Simulation summary

ZrCp(NMe2)3 adsorbed on bare Pt(111), coverage 0.94 per nm², intact
functional: rev-vdW-DF2
min. d(N–Pt), adsorbate N to surface Pt: 2.15 Å